DFT results

FeIr3 (C2/m) by r²SCAN -> sizes of spin moments (with spin-orbit coupling, Fe) 3.17 μB
orthorhombic Co3Ir5 (Cmmm) by r²SCAN -> net moment 0.0 μB/atom
triclinic C2H24Co2N22O8 (P-1) by r2SCAN+rVV10 -> field gradient Vzz (Co) -1.56 ×10²¹ V/m², field gradient's asymmetry (Co) 0.39, quadrupole coupling size (Co) 15.8 MHz, highest NQR line (Co) 3.34 MHz, field gradient Vzz (C) -0.60 ×10²¹ V/m², field gradient's asymmetry (C) 0.96
triclinic CsHg2InBr8 (P-1) by r2SCAN+rVV10 -> electrons per atom (filled shells, In 5p) 1.5, electrons per atom (filled shells, Br 4p) 5.5, band centre from the valence band top (filled shells, Br 4p) -1.52 eV